Computed values

formula	space group	functional	result
Al1 Ca1 Mg1 Zn2	I-4m2	r2SCAN	calculated density 3.582 g/cc; lattice parameter a 4.283 Å; average distance from the Zn site to its 5 nearest neighbors 2.620 Å
In2 Pd1	P4/nmm	r2SCAN	calculated density 8.818 g/cc; ⟨dNN⟩ 2.713 Å; lattice parameter a 3.748 Å; c 9.010 Å; average distance from the Pd site to its 9 nearest neighbors 2.929 Å